DFT results

Within DFT (r2SCAN), HfMnAl5 (P4/mmm) is found to have a permittivity at 633 nm (ε1) of -2.2 and a permittivity at 633 nm (ε2) of 24.
Nb3Si2 (P4/mbm) was studied in DFT (r2SCAN), where its permittivity at 633 nm (ε1) equals -0.01 and its permittivity at 633 nm (ε2) equals 22.